Calculated properties

formula, symmetry, case, theory, remark, result
HfFeSe (hafnium iron selenide), "F4̄3m, no. 216", "(110) surface, 10.1 Å thick layer", DFT-PBEsol, doubtful, DOS(EF) 0.362 states/eV per atom
intermetallic Mn₂GaAl, "Pmmm, no. 47", -, PW91, -, DOS(EF) 0.499 states/eV per atom; spin polarization around the Fermi energy -42.20 %; maximum local spin moment 2.499 μ_B
PtCu5, C2/m, "(010) surface, 11.8 Å film", DFT (r2SCAN), -, DOS(EF) 0.320 states/eV per atom
SbGaSe2Te, R3m, -, DFT (r2SCAN), -, DOS(EF) 0.113 states/eV per atom
Cu4Al, R-3m, "(0001) surface, 10.4 Å film", PBE+D2, doubtful, DOS(EF) 0.375 states/eV per atom
C₂NbSi, "R3m, no. 160", -, DFT (r2SCAN), -, DOS(EF) 0.467 states/eV per atom; mean carrier speed at the Fermi energy 3.433 10⁵ m/s
tetragonal As₂BaNi₂, -, -, DFT-PBEsol, -, DOS(EF) 0.742 states/eV per atom
TaNbN₂ (tantalum niobium nitride), "P6̄m2, no. 187", "(112̄0) surface, 10.3 Å thick layer", DFT-PBEsol, -, DOS(EF) 0.259 states/eV per atom
MgTiAgTl, F-43m, "(110) surface, 12.0 Å film", DFT (r2SCAN), -, DOS(EF) 0.727 states/eV per atom
AsIn₃P₂, "P4mm, no. 99", "(110) surface, 11.3 Å thick layer", DFT-PBE, -, DOS(EF) 0.435 states/eV per atom
PtNiSi2, Pmn21, -, DFT (r2SCAN), doubtful, DOS(EF) 0.225 states/eV per atom
HfTiGe₂ (hafnium titanium germanide), "P2₁/m, no. 11", -, revPBE, -, DOS(EF) 0.201 states/eV per atom
GeSiW, "I4mm, no. 107", -, r²SCAN+D3(BJ)-ATM, -, DOS(EF) 0.075 states/eV per atom
Ta5Nb, P2/m, -, DFT-PBEsol, -, DOS(EF) 1.262 states/eV per atom
fcc Ni, -, "(001) surface, 10.6 Å thick layer", DFT-PBEsol, doubtful, DOS(EF) 1.785 states/eV per atom
S₂Se₂SnTi, "Cm, no. 8", "ultrathin sheet, layer number N = 1", DFT-PBE, -, DOS(EF) 0.189 states/eV per atom
CdI2-type PtSe₂, -, -, DFT-PBE, -, DOS(EF) 0.259 states/eV per atom; mean carrier speed at the Fermi energy 4.050 10⁵ m/s
GeNiPtSi, "Pmc2₁, no. 26", "(010) surface, 11.9 Å thick layer", DFT (r2SCAN), -, DOS(EF) 0.471 states/eV per atom
Rh, Fm-3m, -, PBEsol+SOC, -, DOS(EF) 1.276 states/eV per atom; mean carrier speed at the Fermi energy 6.128 10⁵ m/s
Ni₂GaAs (nickel gallium arsenide), "Pmn2₁, no. 31", "(010) surface, 10.9 Å thick layer", DFT-PBE, doubtful, DOS(EF) 0.421 states/eV per atom
CaZrSi₂ (calcium zirconium silicide), -, "thin film exposing the (010) face, thickness ≈ 8 Å, indices referred to the ordered cell", DFT-PBE, -, DOS(EF) 0.841 states/eV per atom
CsK4, C2/m, "(010) surface, 14.7 Å film", DFT (LDA), doubtful, DOS(EF) 0.790 states/eV per atom
rock salt NTi, -, "(110) surface, 8.9 Å thick layer", DFT (r2SCAN), -, DOS(EF) 0.369 states/eV per atom
B11 CuTi, -, "(001) surface, 11.7 Å thick layer", DFT-PBE, -, DOS(EF) 1.271 states/eV per atom